Computed values

silicon(IV) sulfide in Pna2₁, No. 33, under biaxial strain of +1.5% in the (001) plane | HISS | calculated band gap: 4.7 eV